DFT results

Compound & Symmetry & Case & Method & Remark & Result \\
\hline
wurtzite BeO & - & S at the O position, with 1 × 10²⁰ cm⁻³ of charge-neutral defects & r2SCAN + T-matrix and Boltzmann transport & this method missed its lab check & mean phonon-defect scattering rate (3 THz) 0.38 ns⁻¹; mean phonon-defect scattering rate (4 THz) 1.5 ns⁻¹; mean phonon-defect scattering rate (6 THz) 16 ns⁻¹; mean phonon-defect scattering rate (8 THz) 120 ns⁻¹; mean phonon-defect scattering rate (12 THz) 77 ns⁻¹; mean phonon-defect scattering rate (16 THz) 72 ns⁻¹ \\
zinc-blende InAs & - & F at the As position, neutral, off-site F, vacancy–interstitial-like, defect concentration 1×10²⁰ cm⁻³ & PBEsol (partly with r2SCAN force constants) + T-matrix and Boltzmann transport & the same calculation in r2SCAN missed its lab check; the host's gap nearly or wholly closes in this functional; rough, as an atom is too loosely held to be harmonic & mean phonon-defect scattering rate (0.5 THz) 1.2 ns⁻¹; mean phonon-defect scattering rate (1 THz) 69 ns⁻¹; mean phonon-defect scattering rate (1.5 THz) 63 ns⁻¹; mean phonon-defect scattering rate (2 THz) 63 ns⁻¹ \\
β-Ga$_2$O$_3$ & C2/m & Na at the Ga position, Ga_oct site, charge state -2, n$_{def}$ = 1 × 10²⁰ cm⁻³, scattering by free carriers not included & HSE06 (partly with r2SCAN force constants) + T-matrix and Boltzmann transport & the same calculation in r2SCAN missed its lab check on dopants that give free carriers; the defect's scattering is probably a little low & mean phonon-defect scattering rate (1.5 THz) 1.3 ns⁻¹; mean phonon-defect scattering rate (2 THz) 4.7 ns⁻¹; mean phonon-defect scattering rate (3 THz) 23 ns⁻¹; mean phonon-defect scattering rate (4 THz) 58 ns⁻¹; mean phonon-defect scattering rate (6 THz) 91 ns⁻¹ \\
zinc-blende AlAs & F-43m & Mo on Al's site, charge +1, 2 unpaired electrons, no free-carrier scattering, 1e20 defects/cm³ & PBEsol (partly with r2SCAN force constants) + T-matrix and Boltzmann transport & the same calculation in r2SCAN missed its lab check on dopants that give free carriers; the defect's scattering is probably a little low; leaves out scattering by the defect's spin or reorientation & mean phonon-defect scattering rate (0.5 THz) 0.035 ns⁻¹; mean phonon-defect scattering rate (1 THz) 0.71 ns⁻¹; mean phonon-defect scattering rate (1.5 THz) 6.7 ns⁻¹; mean phonon-defect scattering rate (2 THz) 84 ns⁻¹; mean phonon-defect scattering rate (3 THz) 55 ns⁻¹; mean phonon-defect scattering rate (4 THz) 52 ns⁻¹ \\
bixbyite In$_2$O$_3$ & Ia-3 & V_In, 1 × 10²⁰ cm⁻³ defects in the -3 charge state on S$_6$ indium sites, excluding phonon scattering by free carriers & HSE06 (partly with r2SCAN force constants) + T-matrix and Boltzmann transport & the same calculation in r2SCAN missed its lab check on dopants that give free carriers; the defect's scattering is probably a little low; a lower structure may have been missed; this charge state may not be the stable one & mean phonon-defect scattering rate (0.5 THz) 0.23 ns⁻¹; mean phonon-defect scattering rate (1 THz) 3.7 ns⁻¹; mean phonon-defect scattering rate (1.5 THz) 20 ns⁻¹; mean phonon-defect scattering rate (2 THz) 55 ns⁻¹; mean phonon-defect scattering rate (3 THz) 94 ns⁻¹; mean phonon-defect scattering rate (4 THz) 110 ns⁻¹ \\
cubic BAs & - & Li in an interstitial position, 1×10²⁰ cm⁻³ of defects in the +1 charge state, neglecting phonon-carrier scattering & HSE06 (partly with r2SCAN force constants) + T-matrix and Boltzmann transport & the same calculation in r2SCAN missed its lab check on dopants that give free carriers & mean phonon-defect scattering rate (1.5 THz) 0.028 ns⁻¹; mean phonon-defect scattering rate (2 THz) 0.096 ns⁻¹; mean phonon-defect scattering rate (3 THz) 0.65 ns⁻¹; mean phonon-defect scattering rate (4 THz) 4.2 ns⁻¹; mean phonon-defect scattering rate (6 THz) 32 ns⁻¹; mean phonon-defect scattering rate (8 THz) 32 ns⁻¹ \\
diamond-cubic Ge & Fd-3m & interstitial C, charge +1, 1 unpaired electron, no free-carrier scattering, 1e20 defects/cm³ & r2SCAN + T-matrix and Boltzmann transport & this method missed its lab check on dopants that give free carriers; leaves out scattering by the defect's spin or reorientation; rough, as its electronic state depends on the k-points & mean phonon-defect scattering rate (0.5 THz) 0.10 ns⁻¹; mean phonon-defect scattering rate (1 THz) 2.4 ns⁻¹; mean phonon-defect scattering rate (1.5 THz) 41 ns⁻¹; mean phonon-defect scattering rate (2 THz) 79 ns⁻¹; mean phonon-defect scattering rate (3 THz) 45 ns⁻¹; mean phonon-defect scattering rate (4 THz) 32 ns⁻¹ \\
2H-AlN & - & Mn at the Al position, neutral charge state, spin moment 4 μ$_B$, defect density 1×10²⁰ cm⁻³ & r2SCAN + T-matrix and Boltzmann transport & this method missed its lab check; leaves out scattering by the defect's spin or reorientation & mean phonon-defect scattering rate (2 THz) 1.0 ns⁻¹; mean phonon-defect scattering rate (3 THz) 6.9 ns⁻¹; mean phonon-defect scattering rate (4 THz) 41 ns⁻¹; mean phonon-defect scattering rate (6 THz) 210 ns⁻¹; mean phonon-defect scattering rate (8 THz) 91 ns⁻¹; mean phonon-defect scattering rate (12 THz) 75 ns⁻¹ \\
beta-Si$_3$N$_4$ & P6$_3$/m & V_N, N(6h) site, q = +1, phonon-electron scattering neglected, defect concentration 1×10²⁰ cm⁻³ & HSE06 (partly with r2SCAN force constants) + T-matrix and Boltzmann transport & the same calculation in r2SCAN missed its lab check on dopants that give free carriers; the defect's scattering is probably a little low; this method makes the pure crystal's conductivity far too high; a lower structure may have been missed; this charge state may not be the stable one & mean phonon-defect scattering rate (2 THz) 2.4 ns⁻¹; mean phonon-defect scattering rate (3 THz) 150 ns⁻¹; mean phonon-defect scattering rate (4 THz) 47 ns⁻¹; mean phonon-defect scattering rate (6 THz) 92 ns⁻¹; mean phonon-defect scattering rate (8 THz) 97 ns⁻¹; mean phonon-defect scattering rate (12 THz) 110 ns⁻¹ \\
diamond cubic Si & - & substitutional Ta impurity, defect density 1e20 cm-3, -1 charge state, 2 unpaired spins, electron-phonon scattering not included & HSE06 (partly with r2SCAN force constants) + T-matrix and Boltzmann transport & the same calculation in r2SCAN missed its lab check on dopants that give free carriers; leaves out scattering by the defect's spin or reorientation; from a small supercell, whose images affect the defect strongly & mean phonon-defect scattering rate (1 THz) 1.5 ns⁻¹; mean phonon-defect scattering rate (1.5 THz) 23 ns⁻¹; mean phonon-defect scattering rate (2 THz) 820 ns⁻¹; mean phonon-defect scattering rate (3 THz) 77 ns⁻¹; mean phonon-defect scattering rate (4 THz) 190 ns⁻¹; mean phonon-defect scattering rate (6 THz) 130 ns⁻¹ \\
ZB GaAs & - & P at the As position, with 1 × 10²⁰ cm⁻³ of charge-neutral defects & PBEsol (partly with r2SCAN force constants) + T-matrix and Boltzmann transport & the same calculation in r2SCAN missed its lab check & mean phonon-defect scattering rate (0.5 THz) 0.0059 ns⁻¹; mean phonon-defect scattering rate (1 THz) 0.11 ns⁻¹; mean phonon-defect scattering rate (1.5 THz) 0.90 ns⁻¹; mean phonon-defect scattering rate (2 THz) 6.1 ns⁻¹; mean phonon-defect scattering rate (3 THz) 28 ns⁻¹; mean phonon-defect scattering rate (4 THz) 4.4 ns⁻¹ \\
3C-SiC & F-43m & B at the Si position, 1×10²⁰ cm⁻³ of defects in the -1 charge state, neglecting phonon-carrier scattering & r2SCAN + T-matrix and Boltzmann transport & this method missed its lab check on dopants that give free carriers; the defect's scattering is probably a little low & mean phonon-defect scattering rate (2 THz) 0.027 ns⁻¹; mean phonon-defect scattering rate (3 THz) 0.14 ns⁻¹; mean phonon-defect scattering rate (4 THz) 0.44 ns⁻¹; mean phonon-defect scattering rate (6 THz) 2.3 ns⁻¹; mean phonon-defect scattering rate (8 THz) 11 ns⁻¹; mean phonon-defect scattering rate (12 THz) 79 ns⁻¹ \\
alpha-Al$_2$O$_3$ & - & C at the O position, 1×10²⁰ cm⁻³ of defects in the -2 charge state, neglecting phonon-carrier scattering & HSE06 (partly with r2SCAN force constants) + T-matrix and Boltzmann transport & the same calculation in r2SCAN missed its lab check on dopants that give free carriers; the defect's scattering is probably a little low; the change in the bonds probably reaches beyond the atoms calculated & mean phonon-defect scattering rate (2 THz) 0.46 ns⁻¹; mean phonon-defect scattering rate (3 THz) 2.3 ns⁻¹; mean phonon-defect scattering rate (4 THz) 8.2 ns⁻¹; mean phonon-defect scattering rate (6 THz) 120 ns⁻¹; mean phonon-defect scattering rate (8 THz) 140 ns⁻¹; mean phonon-defect scattering rate (12 THz) 170 ns⁻¹ \\
ZnInGaO4 & R3m & Ge on In's site, ordered model, charge +1, no free-carrier scattering, 1e20 defects/cm³ & PBEsol (partly with r2SCAN force constants) + T-matrix and Boltzmann transport & the same calculation in r2SCAN missed its lab check on dopants that give free carriers; the defect's scattering is probably a little low; the real, disordered material conducts heat much less well & mean phonon-defect scattering rate (0.5 THz) 0.0089 ns⁻¹; mean phonon-defect scattering rate (1 THz) 0.13 ns⁻¹; mean phonon-defect scattering rate (1.5 THz) 0.63 ns⁻¹; mean phonon-defect scattering rate (2 THz) 1.6 ns⁻¹; mean phonon-defect scattering rate (3 THz) 19 ns⁻¹; mean phonon-defect scattering rate (4 THz) 53 ns⁻¹ \\
zinc-blende GeSi & F-43m & Co on Ge's site, ordered model, charge -1, no free-carrier scattering, 1e20 defects/cm³ & r2SCAN + T-matrix and Boltzmann transport & this method missed its lab check on dopants that give free carriers; rough, as its electronic state depends on the k-points; the real, disordered material conducts heat much less well; rough, as its distortion may be an artifact of one k-point & mean phonon-defect scattering rate (0.5 THz) 0.15 ns⁻¹; mean phonon-defect scattering rate (1 THz) 3.4 ns⁻¹; mean phonon-defect scattering rate (1.5 THz) 37 ns⁻¹; mean phonon-defect scattering rate (2 THz) 200 ns⁻¹; mean phonon-defect scattering rate (3 THz) 64 ns⁻¹; mean phonon-defect scattering rate (4 THz) 65 ns⁻¹ \\
cubic GaSb & - & Si at the Sb position, 1×10²⁰ cm⁻³ of defects in the -1 charge state, neglecting phonon-carrier scattering & r2SCAN + T-matrix and Boltzmann transport & this method missed its lab check on dopants that give free carriers; the defect's scattering is probably a little low & mean phonon-defect scattering rate (0.5 THz) 0.035 ns⁻¹; mean phonon-defect scattering rate (1 THz) 0.67 ns⁻¹; mean phonon-defect scattering rate (1.5 THz) 7.6 ns⁻¹; mean phonon-defect scattering rate (2 THz) 35 ns⁻¹; mean phonon-defect scattering rate (3 THz) 23 ns⁻¹ \\
diamond (C) & - & substitutional Br impurity, 1×10²⁰ cm⁻³ of defects in the +1 charge state, neglecting phonon-carrier scattering & r2SCAN + T-matrix and Boltzmann transport & this method missed its lab check on dopants that give free carriers & mean phonon-defect scattering rate (4 THz) 4.5 ns⁻¹; mean phonon-defect scattering rate (6 THz) 76 ns⁻¹; mean phonon-defect scattering rate (8 THz) 840 ns⁻¹; mean phonon-defect scattering rate (12 THz) 160 ns⁻¹; mean phonon-defect scattering rate (16 THz) 160 ns⁻¹; mean phonon-defect scattering rate (24 THz) 140 ns⁻¹ \\
wurtzite GaN & P6$_3$mc & Si in an interstitial position, 1×10²⁰ cm⁻³ of defects in the +4 charge state, neglecting phonon-carrier scattering & r2SCAN + T-matrix and Boltzmann transport & this method missed its lab check on dopants that give free carriers; the defect's scattering is probably a little low & mean phonon-defect scattering rate (1 THz) 0.19 ns⁻¹; mean phonon-defect scattering rate (1.5 THz) 1.4 ns⁻¹; mean phonon-defect scattering rate (2 THz) 12 ns⁻¹; mean phonon-defect scattering rate (3 THz) 130 ns⁻¹; mean phonon-defect scattering rate (4 THz) 140 ns⁻¹; mean phonon-defect scattering rate (6 THz) 170 ns⁻¹ \\
rutile SnO$_2$ & - & Ge at the Sn position, with 1 × 10²⁰ cm⁻³ of charge-neutral defects & PBEsol (partly with r2SCAN force constants) + T-matrix and Boltzmann transport & the same calculation in r2SCAN missed its lab check & mean phonon-defect scattering rate (1.5 THz) 0.38 ns⁻¹; mean phonon-defect scattering rate (2 THz) 1.3 ns⁻¹; mean phonon-defect scattering rate (3 THz) 13 ns⁻¹; mean phonon-defect scattering rate (4 THz) 31 ns⁻¹; mean phonon-defect scattering rate (6 THz) 31 ns⁻¹; mean phonon-defect scattering rate (8 THz) 62 ns⁻¹ \\
zinc-blende BP & F-43m & N at the P position, with 1 × 10²⁰ cm⁻³ of charge-neutral defects & HSE06 (partly with r2SCAN force constants) + T-matrix and Boltzmann transport & the same calculation in r2SCAN missed its lab check & mean phonon-defect scattering rate (1.5 THz) 0.011 ns⁻¹; mean phonon-defect scattering rate (2 THz) 0.035 ns⁻¹; mean phonon-defect scattering rate (3 THz) 0.18 ns⁻¹; mean phonon-defect scattering rate (4 THz) 0.56 ns⁻¹; mean phonon-defect scattering rate (6 THz) 4.0 ns⁻¹; mean phonon-defect scattering rate (8 THz) 24 ns⁻¹ \\
rutile GeO$_2$ & P4$_2$/mnm & S at the O position, with 1 × 10²⁰ cm⁻³ of charge-neutral defects & r2SCAN + T-matrix and Boltzmann transport & this method missed its lab check & mean phonon-defect scattering rate (1.5 THz) 0.88 ns⁻¹; mean phonon-defect scattering rate (2 THz) 3.6 ns⁻¹; mean phonon-defect scattering rate (3 THz) 110 ns⁻¹; mean phonon-defect scattering rate (4 THz) 27 ns⁻¹; mean phonon-defect scattering rate (6 THz) 72 ns⁻¹; mean phonon-defect scattering rate (8 THz) 54 ns⁻¹ \\
monoclinic ZrO$_2$ & - & N at the O position, O site with CN = 3, q = -1, defect conc. 1E20/cm3, excl. free-carrier scattering & PBEsol (partly with r2SCAN force constants) + T-matrix and Boltzmann transport & the same calculation in r2SCAN missed its lab check on dopants that give free carriers; the defect's scattering is probably a little low; the host's anharmonic force constants fit less well than usual & mean phonon-defect scattering rate (1.5 THz) 0.19 ns⁻¹; mean phonon-defect scattering rate (2 THz) 0.59 ns⁻¹; mean phonon-defect scattering rate (3 THz) 5.0 ns⁻¹; mean phonon-defect scattering rate (4 THz) 18 ns⁻¹; mean phonon-defect scattering rate (6 THz) 15 ns⁻¹; mean phonon-defect scattering rate (8 THz) 20 ns⁻¹ \\
zinc-blende GaP & F-43m & Si on Ga's site, charge +1, no free-carrier scattering, 1e20 defects/cm³ & r2SCAN + T-matrix and Boltzmann transport & this method missed its lab check on dopants that give free carriers; the defect's scattering is probably a little low & mean phonon-defect scattering rate (0.5 THz) 0.0040 ns⁻¹; mean phonon-defect scattering rate (1 THz) 0.071 ns⁻¹; mean phonon-defect scattering rate (1.5 THz) 0.42 ns⁻¹; mean phonon-defect scattering rate (2 THz) 1.8 ns⁻¹; mean phonon-defect scattering rate (3 THz) 18 ns⁻¹ \\
wurtzite ZnO & - & Li at the Zn position, 1×10²⁰ cm⁻³ of defects in the -1 charge state, neglecting phonon-carrier scattering & HSE06 (partly with r2SCAN force constants) + T-matrix and Boltzmann transport & the same calculation in r2SCAN missed its lab check on dopants that give free carriers; the defect's scattering is probably a little low & mean phonon-defect scattering rate (1.5 THz) 0.98 ns⁻¹; mean phonon-defect scattering rate (2 THz) 2.9 ns⁻¹; mean phonon-defect scattering rate (3 THz) 23 ns⁻¹; mean phonon-defect scattering rate (4 THz) 42 ns⁻¹ \\